formula, space group, functional, result
PrHf4N6(1 3 0) slab, Cmcm, r2SCAN, specific surface energy 1.53 J/m²
AcTe, Fm-3m, r²SCANh, E_form -1.82 eV atom⁻¹